DFT results

[r²SCAN+rVV10] hydroxylated monoclinic HfO2(-111), with 2.3 terminal OH and 2.3 bridging OH per nm², surface O atom (bonded to 3 Hf, and to Hf of the adsorbate; 1.3 Å below the adsorbate-free surface's top heavy atom) beside the adsorbed product of the step O-H* + Hf(NEtMe)4 → O-Hf(NEtMe)3* + HNEtMe, coverage 0.76 per nm² (remark: the product may have lower forms): shortest bond length O-Hf = 2.20 Å, longest bond length O-Hf = 2.28 Å, bond length O-Hf (to the adsorbate) = 2.20 Å